First-principles data

## lead titanium tantalum oxide Pb4Ti2Ta2O13 [C2221, orthorhombic], (010) surface
r2SCAN results
γ_surf: 0.91 J m⁻²

## ordered Hf1.5Zr1.5O5Se (31-1) [Pc, monoclinic]
r2SCAN+rVV10 results
remark: may be polar
γ_surf: 1.50 J m⁻²

## potassium platinum germanide K2Pt8Ge [Amm2, orthorhombic], (010) surface
PBEsol results
γ_surf: 1.10 J m⁻²

## α-PbO2-type tin dioxide (110) [Pbcn, orthorhombic]
r2SCAN results
γ_surf: 1.50 J m⁻²

## Mg2Ta2Mo3Si2N10 (0001) [P3m1, trigonal]
r2SCAN results
γ_surf: 0.07 J m⁻²

## scandium tungsten boride ScW2B3 [Cmcm, orthorhombic], (113) surface
r2SCAN results
γ_surf: 2.76 J m⁻²

## Ni11Ge2BTe3 [Amm2], (001) surface
r2SCAN results
γ_surf: 0.18 J m⁻²

## LiB3N (210) [P21/c, monoclinic]
r2SCAN results
γ_surf: 1.71 J m⁻²

## Ni5PtZn2 intermetallic [I4/mmm, tetragonal], (110) surface
r2SCAN+rVV10 results
γ_surf: 2.36 J m⁻²

## BiCuCl2F2 (011) [C2/c, monoclinic]
r2SCAN results
γ_surf: 0.06 J m⁻²

## ZnBeO2 [Pna21], (210) surface
r2SCAN results
γ_surf: 1.28 J m⁻²

## CaSi(BO3)2 (01-18) [R-3, rhombohedral]
r2SCAN results
γ_surf: 0.94 J m⁻²

## Ta36AuSi17C18 (0001) [P-6m2, hexagonal]
r2SCAN results
γ_surf: 2.37 J m⁻²

## Ti3CuAu2 [Pmma], (021) surface
PBEsol results
γ_surf: 1.92 J m⁻²

## ZnIn2GeP4 (103) [I-42m, tetragonal]
r2SCAN+rVV10 results
γ_surf: 1.01 J m⁻²

## radium nitride Ra2N [P-3m1, trigonal], (01-12) surface
r2SCAN+D4 results
γ_surf: 0.28 J m⁻²